DFT results

Task: estimate the vdW-DF3-opt2 result for orthorhombic Be3Th4C5 in Pmm2.
Answer: E_f -0.29 eV per atom

Q: What does DFT-r2SCAN give for orthorhombic AuLa2 in Cmc2_1?
A: The E_f is -0.60 eV per atom.

Q: What does DFT-PBE give for Ba2AuBi4 in Amm2?
A: The E_f is -0.58 eV per atom.

Q: What does r²SCAN+rVV10 give for monoclinic NaSbP2S6 in P2_1?
A: The E_f is -0.53 eV per atom.

Task: estimate the DFT-r2SCAN result for trigonal Ti11Li4B6O12 in P321.
Answer: E_f -2.37 eV per atom

Task: estimate the DFT-r2SCAN result for tetragonal In4MgNa3 in P4/mmm.
Answer: E_f -0.17 eV per atom

Task: estimate the DFT-r2SCAN result for monoclinic Ta4Cu5Li7O16 in P2.
Answer: E_f -2.24 eV per atom

Task: estimate the DFT-r2SCAN result for CaMgZr2N4 in P2/m.
Answer: E_f -1.65 eV per atom

Q: What does DFT-PBEsol give for orthorhombic SnPbAuBa in Cmcm?
A: The E_f is -0.57 eV per atom.

Task: estimate the DFT-r2SCAN result for orthorhombic FeLu2N3 in Immm.
Answer: E_f -1.40 eV per atom

Q: What does DFT-PBEsol give for RaPtSb in P-6m2?
A: The E_f is -0.82 eV per atom.

Q: What does DFT-r2SCAN give for rhombohedral Y3H2S2 in R-3m?
A: The E_f is -1.66 eV per atom.

Q: What does DFT-r2SCAN give for CsTlSe in P63mc?
A: The E_f is -0.88 eV per atom.

Q: What does r²SCAN+rVV10 give for hexagonal MgLa3Sb5 in P6_3/mcm?
A: The E_f is -1.07 eV per atom.

Q: What does r²SCAN+rVV10 give for tetragonal Ga4Ni3Na8 in P4/nmm?
A: The E_f is -0.12 eV per atom.

Q: What does DFT-r2SCAN give for GaSi3P in Pmn21?
A: The E_f is -0.18 eV per atom.